When PdPt4Au2 [Cmmm] is calculated with DFT-r2SCAN, the electrons per atom (filled shells, Pd 4d) is 9.2, the band centre from the Fermi level (filled shells, Pd 4d) is -2.82 eV, the electrons per atom (filled shells, Pt 5d) is 9.0, the band centre from the Fermi level (filled shells, Pt 5d) is -3.13 eV, the electrons per atom (filled shells, Au 5d) is 9.7 and the band centre from the Fermi level (filled shells, Au 5d) is -4.06 eV.
When RbCuThTe3 [Cmcm] is calculated with r2SCAN+rVV10, the electrons per atom (filled shells, Rb 4p) is 6.0, the band centre from the valence band top (filled shells, Rb 4p) is -11.19 eV, the electrons per atom (filled shells, Cu 3d) is 9.8, the band centre from the valence band top (filled shells, Cu 3d) is -1.86 eV, the electrons per atom (filled shells, Th 6d) is 2.5 and the electrons per atom (filled shells, Th 5f) is 0.6.
When LaBiS3 [P21/c] is calculated with r2SCAN+rVV10, the electrons per atom (filled shells, La 5d) is 1.7, the electrons per atom (filled shells, La 4f) is 0.2, the band centre from the valence band top (filled shells, La 4f) is -1.57 eV, the electrons per atom (filled shells, Bi 6s) is 1.9, the band centre from the valence band top (filled shells, Bi 6s) is -10.07 eV and the electrons per atom (filled shells, Bi 6p) is 2.2.
We ran DFT-r2SCAN on Hf2Nb3Ga4 [P21/c] and found that its electrons per atom (filled shells, Ga 4p) is 2.3 and its band centre from the Fermi level (filled shells, Ga 4p) is -2.50 eV.
When Ca2Zn2Al [C2/m] is calculated with DFT-r2SCAN, the electrons per atom (filled shells, Zn 3d) is 10, the band centre from the Fermi level (filled shells, Zn 3d) is -7.35 eV, the electrons per atom (filled shells, Al 3p) is 3.4 and the band centre from the Fermi level (filled shells, Al 3p) is -2.12 eV.
When La5Ag3 [P4/mmm] is calculated with DFT-r2SCAN, the electrons per atom (filled shells, La 5d) is 2.3, the band centre from the Fermi level (filled shells, La 5d) is -1.28 eV, the electrons per atom (filled shells, La 4f) is 0.1, the band centre from the Fermi level (filled shells, La 4f) is -1.09 eV, the electrons per atom (filled shells, Ag 4d) is 9.7 and the band centre from the Fermi level (filled shells, Ag 4d) is -5.03 eV.
When AgIn(BF4)2 [P-3] is calculated with DFT-r2SCAN, the electrons per atom (filled shells, B 2p) is 0.8, the band centre from the valence band top (filled shells, B 2p) is -6.71 eV, the electrons per atom (filled shells, F 2p) is 5.5 and the band centre from the valence band top (filled shells, F 2p) is -4.50 eV.
We ran DFT-r2SCAN on La2HfCo [Pnma] and found that its electrons per atom (filled shells, La 5d) is 2.4, its band centre from the Fermi level (filled shells, La 5d) is -1.52 eV, its electrons per atom (filled shells, La 4f) is 0.2, its band centre from the Fermi level (filled shells, La 4f) is -1.17 eV, its electrons per atom (filled shells, Hf 5d) is 2.7 and its band centre from the Fermi level (filled shells, Hf 5d) is -1.54 eV.
We ran r2SCAN+rVV10 on Rb2Ca2BiP [P4mm] and found that its electrons per atom (filled shells, P 3p) is 4.9 and its band centre from the valence band top (filled shells, P 3p) is -0.81 eV.
We ran DFT-r2SCAN on Pb3(IO3)2Cl4 [C2/c] and found that its electrons per atom (filled shells, Cl 3p) is 5.5, its band centre from the valence band top (filled shells, Cl 3p) is -1.30 eV, its electrons per atom (filled shells, O 2p) is 4.9 and its band centre from the valence band top (filled shells, O 2p) is -2.49 eV.
When MgTeO4 [P2/c] is calculated with DFT-r2SCAN, the electrons per atom (filled shells, Te 5s) is 0.7, the band centre from the valence band top (filled shells, Te 5s) is -9.70 eV, the electrons per atom (filled shells, Te 5p) is 1.3, the band centre from the valence band top (filled shells, Te 5p) is -5.49 eV, the electrons per atom (filled shells, O 2p) is 5.1 and the band centre from the valence band top (filled shells, O 2p) is -2.50 eV.
When RbK2SbCl6 [R3] is calculated with r2SCAN+rVV10, the electrons per atom (filled shells, Rb 4p) is 6.0, the band centre from the valence band top (filled shells, Rb 4p) is -9.40 eV, the electrons per atom (filled shells, K 3p) is 6.0, the band centre from the valence band top (filled shells, K 3p) is -12.10 eV, the electrons per atom (filled shells, Sb 5s) is 2.0 and the band centre from the valence band top (filled shells, Sb 5s) is -6.84 eV.
We ran DFT-r2SCAN on La2YPt4Ga3 [P-4m2] and found that its electrons per atom (filled shells, La 5d) is 2.0, its band centre from the Fermi level (filled shells, La 5d) is -2.66 eV, its electrons per atom (filled shells, La 4f) is 0.2, its band centre from the Fermi level (filled shells, La 4f) is -2.20 eV, its electrons per atom (filled shells, Y 4d) is 2.1 and its band centre from the Fermi level (filled shells, Y 4d) is -2.69 eV.
When C6H4N2O6 [P21/c] is calculated with r2SCAN+rVV10, the electrons per atom (filled shells, N 2p) is 1.8 and the band centre from the valence band top (filled shells, N 2p) is -7.73 eV.
We ran DFT-r2SCAN on La2Pt4SnSb3 [P-4m2] and found that its electrons per atom (filled shells, Sn 5s) is 1.5, its band centre from the Fermi level (filled shells, Sn 5s) is -7.77 eV, its electrons per atom (filled shells, Sn 5p) is 2.7, its band centre from the Fermi level (filled shells, Sn 5p) is -3.72 eV, its electrons per atom (filled shells, Sb 5s) is 1.6 and its band centre from the Fermi level (filled shells, Sb 5s) is -10.34 eV.
When Sr2ScGaSe5 [Cmc21] is calculated with r2SCAN+rVV10, the electrons per atom (filled shells, Sc 3d) is 1.6, the electrons per atom (filled shells, Ga 4s) is 1.0, the band centre from the valence band top (filled shells, Ga 4s) is -7.18 eV, the electrons per atom (filled shells, Ga 4p) is 1.8, the electrons per atom (filled shells, Se 4p) is 4.9 and the band centre from the valence band top (filled shells, Se 4p) is -1.91 eV.
When TlInPaBr6 [P-31c] is calculated with r2SCAN+rVV10, the electrons per atom (filled shells, Tl 6s) is 2.0, the band centre from the valence band top (filled shells, Tl 6s) is -5.15 eV, the electrons per atom (filled shells, Tl 6p) is 0.7, the electrons per atom (filled shells, In 5s) is 2.0, the band centre from the valence band top (filled shells, In 5s) is -3.17 eV and the electrons per atom (filled shells, In 5p) is 0.8.
When EuAgSeF [P4/nmm] is calculated with DFT-r2SCAN, the electrons per atom (filled shells, Se 4p) is 4.8, the band centre from the Fermi level (filled shells, Se 4p) is -4.08 eV, the electrons per atom (filled shells, F 2p) is 5.5 and the band centre from the Fermi level (filled shells, F 2p) is -7.28 eV.
We ran DFT-r2SCAN on EuCl2F [C2/c] and found that its electrons per atom (filled shells, Eu 5d) is 1.1, its band centre from the valence band top (filled shells, Eu 5d) is -2.62 eV, its electrons per atom (filled shells, Eu 4f) is 6.2, its band centre from the valence band top (filled shells, Eu 4f) is -1.17 eV, its electrons per atom (filled shells, Cl 3p) is 5.4 and its band centre from the valence band top (filled shells, Cl 3p) is -1.42 eV.
We ran DFT-r2SCAN on Zr6Pt2C [P21/c] and found that its electrons per atom (filled shells, Zr 4d) is 2.9, its band centre from the Fermi level (filled shells, Zr 4d) is -2.13 eV, its electrons per atom (filled shells, Pt 5d) is 8.8, its band centre from the Fermi level (filled shells, Pt 5d) is -4.31 eV, its electrons per atom (filled shells, C 2p) is 3.3 and its band centre from the Fermi level (filled shells, C 2p) is -3.33 eV.
We ran DFT-r2SCAN on TiFeGa2 [P4/mmm] and found that its electrons per atom (filled shells, Ti 3d) is 3.0, its band centre from the Fermi level (filled shells, Ti 3d) is -1.63 eV, its electrons per atom (filled shells, Fe 3d) is 6.7, its band centre from the Fermi level (filled shells, Fe 3d) is -2.43 eV, its electrons per atom (filled shells, Ga 4s) is 1.1 and its band centre from the Fermi level (filled shells, Ga 4s) is -6.88 eV.
We ran r2SCAN+rVV10 on KHgAsSe3 [P21/m] and found that its electrons per atom (filled shells, K 3p) is 6.0, its band centre from the valence band top (filled shells, K 3p) is -13.70 eV, its electrons per atom (filled shells, Hg 5d) is 10, its band centre from the valence band top (filled shells, Hg 5d) is -6.55 eV, its electrons per atom (filled shells, As 4s) is 1.9 and its band centre from the valence band top (filled shells, As 4s) is -10.02 eV.
We ran DFT-r2SCAN on CoIr3 [Pm-3m] and found that its electrons per atom (filled shells, Co 3d) is 7.6, its band centre from the Fermi level (filled shells, Co 3d) is -2.88 eV, its electrons per atom (filled shells, Ir 5d) is 7.9 and its band centre from the Fermi level (filled shells, Ir 5d) is -3.66 eV.
We ran DFT-r2SCAN on Sc4PS3 [Cmmm] and found that its electrons per atom (filled shells, Sc 3d) is 1.9, its band centre from the Fermi level (filled shells, Sc 3d) is -3.61 eV, its electrons per atom (filled shells, P 3p) is 4.1, its band centre from the Fermi level (filled shells, P 3p) is -3.78 eV, its electrons per atom (filled shells, S 3p) is 4.8 and its band centre from the Fermi level (filled shells, S 3p) is -5.46 eV.
When RbMo(SO4)2 [P-3] is calculated with r2SCAN+U, the electrons per atom (filled shells, Rb 4p) is 6.0, the band centre from the valence band top (filled shells, Rb 4p) is -9.11 eV, the electrons per atom (filled shells, Mo 4d) is 4.0, the band centre from the valence band top (filled shells, Mo 4d) is -2.70 eV, the electrons per atom (filled shells, S 3p) is 1.2 and the band centre from the valence band top (filled shells, S 3p) is -7.32 eV.
When La3Ir4Ga2 [C2/m] is calculated with DFT-r2SCAN, the electrons per atom (filled shells, Ga 4s) is 1.2, the band centre from the Fermi level (filled shells, Ga 4s) is -7.17 eV, the electrons per atom (filled shells, Ga 4p) is 2.1 and the band centre from the Fermi level (filled shells, Ga 4p) is -3.27 eV.
We ran r2SCAN+rVV10 on C14H12ClNO2 [P-1] and found that its electrons per atom (filled shells, C 2p) is 2.7, its band centre from the valence band top (filled shells, C 2p) is -5.28 eV, its electrons per atom (filled shells, H 1s) is 0.6, its band centre from the valence band top (filled shells, H 1s) is -6.16 eV, its electrons per atom (filled shells, O 2p) is 4.5 and its band centre from the valence band top (filled shells, O 2p) is -5.03 eV.
We ran DFT-r2SCAN on Zn2SnS4 [I-42m] and found that its electrons per atom (filled shells, Zn 3d) is 10, its band centre from the valence band top (filled shells, Zn 3d) is -6.03 eV, its electrons per atom (filled shells, Sn 5s) is 1.2, its band centre from the valence band top (filled shells, Sn 5s) is -8.32 eV, its electrons per atom (filled shells, Sn 5p) is 2.0 and its electrons per atom (filled shells, S 3p) is 4.9.
We ran r2SCAN+U on Ra2MnGe2O7 [P-421m] and found that its electrons per atom (filled shells, O 2p) is 5.2 and its band centre from the valence band top (filled shells, O 2p) is -3.06 eV.
When Li4MnAlO6 [C2] is calculated with r2SCAN+U, the electrons per atom (filled shells, Mn 3d) is 4.8, the band centre from the Fermi level (filled shells, Mn 3d) is -3.65 eV, the electrons per atom (filled shells, Al 3p) is 0.6, the band centre from the Fermi level (filled shells, Al 3p) is -3.66 eV, the electrons per atom (filled shells, O 2p) is 5.1 and the band centre from the Fermi level (filled shells, O 2p) is -2.24 eV.
We ran r2SCAN+rVV10 on SrAgSb [P21/m] and found that its electrons per atom (filled shells, Ag 4d) is 9.9, its band centre from the valence band top (filled shells, Ag 4d) is -5.10 eV, its electrons per atom (filled shells, Sb 5s) is 1.7, its band centre from the valence band top (filled shells, Sb 5s) is -9.64 eV, its electrons per atom (filled shells, Sb 5p) is 4.6 and its band centre from the valence band top (filled shells, Sb 5p) is -2.54 eV.
We ran r2SCAN+U on La2Ni2O5 [C2/c] and found that its electrons per atom (filled shells, La 5d) is 1.2, its band centre from the valence band top (filled shells, La 5d) is -3.10 eV, its electrons per atom (filled shells, La 4f) is 0.2, its band centre from the valence band top (filled shells, La 4f) is -2.15 eV, its electrons per atom (filled shells, Ni 3d) is 8.3 and its band centre from the valence band top (filled shells, Ni 3d) is -2.40 eV.